Calculated properties

| crystal | symmetry | theory | result |
|---|---|---|---|
| Cu2MnSnSe3S | Cm | HSE06 | calculated direct band gap 0.97 eV; calculated E<sub>g</sub>^SOC 0.95 eV |
| triclinic Cs<sub>3</sub>Ga<sub>3</sub>V<sub>4</sub>O<sub>16</sub> | P-1 | r2SCAN | d<sub>NN</sub>(V–O) 1.62 Å; d<sub>NN</sub>(Ga–O) 1.86 Å; d<sub>NN</sub>(Cs–O) 2.95 Å |
| BaCuZnSn2 | I-4m2 | r2SCAN | lightness (L*) 78; color coordinate a* -5; CIELAB b* -1; chroma in the CIE L*a*b* colour space 5 |
| monoclinic Cs<sub>2</sub>Li<sub>2</sub>PbBr<sub>6</sub> | C2/m | r2SCAN+rVV10 | magnitude of C<sub>Q</sub>(Li) 0.227 MHz; highest nuclear quadrupole resonance frequency of lithium 0.113 MHz; electric field gradient (EFG) V<sub>zz</sub> at lead nuclei 6.58 ×10²¹ V/m²; η<sub>Q</sub>(Pb) 0.95 |
| tetragonal Ca<sub>4</sub>ScIn<sub>5</sub> | P4/mmm | r2SCAN | ε<sub>2</sub> at 3 eV excluding the intraband (Drude) term 9.7; ε<sub>2</sub> at 5 eV excluding the intraband (Drude) term 5.4 |
| Co3CuSb12 | R-3 | r2SCAN | PDOS(E<sub>F</sub>) of cobalt 3d orbitals per eV per atom of Co 0.47; PDOS(E<sub>F</sub>) of copper 3d orbitals per eV per atom of Cu 0.24; PDOS(E<sub>F</sub>) of antimony 5s orbitals per eV per atom of Sb 0.040; PDOS(E<sub>F</sub>) of antimony 5p orbitals per eV per atom of Sb 0.19 |
| orthorhombic Sc<sub>4</sub>MgCu<sub>3</sub> | Pmmm | r2SCAN | electric field gradient (EFG) V<sub>zz</sub> at magnesium nuclei -0.74 ×10²¹ V/m²; η<sub>Q</sub>(Mg) 0.56; magnitude of C<sub>Q</sub>(Mg) 3.58 MHz; highest nuclear quadrupole resonance frequency of magnesium 1.02 MHz |
| Nd3Ag4Sn4 | Immm | r2SCAN | E<sub>form</sub> -0.61 eV/atom |